formula & symmetry & theory & result \\
\hline
MnFe$_2$Ni$_3$ & P4/mmm & MACE-MPA-0 (machine-learned potential) & Voigt–Reuss–Hill shear modulus 79.82 GPa; polycrystalline Young's modulus (Hill) 201.9 GPa; C$_{11}$ 247.2 GPa; C$_{12}$ 34.86 GPa; C$_{13}$ 123.0 GPa; C$_{33}$ 266.0 GPa \\
Li$_2$BaSi$_4$ & Ima2 & HSE03 & theoretical minimum direct energy gap 1.325 eV \\